Q: What does PET-OMat-S+D3(BJ) (machine-learned potential) give for Al substituting for In (site 2 of 2) in ε-InSe (space group P-6m2) (1 in 16)?
A: The substitution energy E_sub is -0.31 eV.

Task: estimate the r2SCAN+D3(BJ)-ATM result for a neutral S vacancy (site 2 of 2) in Zr2S3 (space group C2/m) (30-atom cell).
Answer: density of states within about 0.4 eV of the Fermi energy 0.374 states/eV per atom

Q: What does DFT (PBEsol) give for the (001) surface of MgZn2 (space group C2/c) (7.2 Å film)?
A: The E_vac − E_F is 3.82 eV.

Task: estimate the BLYP result for MoN (space group No. 194).
Answer: density of states within about 0.4 eV of the Fermi energy 0.449 states/eV per atom